According to PBEsol on HSE06 geometries, an Au interstitial defect (Auᵢ) in alpha-quartz SiO₂ (charge +2, spin 1/2, about C2 symmetry, nucleus: Si with 4 O at 1.59 to 1.66 Å, 3.33 Å from the atom with the most spin, mean of 2 alike) (remark: the isotropic part lacks core polarization) has an isotropic ²⁹Si hyperfine parameter A_iso of 3.05 MHz and an anisotropic ²⁹Si hyperfine constant b (A∥ = a + 2b) of -0.27 MHz. At the r²SCAN on HSE06 geometries level, the As-vacancy pair (AsSi–VSi) in 4H-SiC [No. 186] (4H polytype, charge -1, spin 1, on the quasi-cubic site of Si and the quasi-cubic site of Si, about C1 symmetry, nucleus: Si with 4 C at 1.83 to 1.90 Å, 1.83 Å from the atom with the most spin, the lower in isotropic coupling's size of 2 such) (remark: the isotropic part lacks core polarization) shows an isotropic ²⁹Si hyperfine parameter A_iso of 15.9 MHz and an anisotropic ²⁹Si hyperfine constant b (A∥ = a + 2b) of 0.21 MHz. According to PBEsol on HSE06 geometries, the Ga-Zn pair (GaSi–ZnSi) in diamond cubic Si (charge 0, spin 1/2, about Cs symmetry, nucleus: Si with 4 Si at 2.35 to 2.36 Å, 3.8 Å from the atom with the most spin, mean of 2 alike) (remark: probably depends on the cell's size; the isotropic part lacks core polarization) has an isotropic ²⁹Si hyperfine parameter A_iso of -5.34 MHz and an anisotropic ²⁹Si hyperfine constant b (A∥ = a + 2b) of -2.97 MHz. At the HSE06 level, Y replacing Si (YSi) in β-Si₃N₄ [No. 176] (charge +1, spin 1, about Cs symmetry, nucleus: Si with 4 N at 1.70 to 1.78 Å, 1.78 Å from the atom with the most spin) (remark: the isotropic part lacks core polarization) shows an isotropic ²⁹Si hyperfine parameter A_iso of 21.2 MHz and an anisotropic ²⁹Si hyperfine constant b (A∥ = a + 2b) of -0.76 MHz. According to DD-PBE0 on HSE06 geometries, the P-H pair (P_Si–Hᵢ) in zinc-blende SiGe [No. 216] (an ordered alloy, charge +1, spin 1/2, about C3v symmetry, nucleus: Si with 4 Ge at 2.38 to 2.40 Å, 6.57 Å from the atom with the most spin, mean of 3 alike) (remark: this charge is never the stable one; rough, as it's sensitive to the k-mesh; the isotropic part lacks core polarization) has an isotropic ²⁹Si hyperfine parameter A_iso of -11.2 MHz and an anisotropic ²⁹Si hyperfine constant b (A∥ = a + 2b) of 0.24 MHz.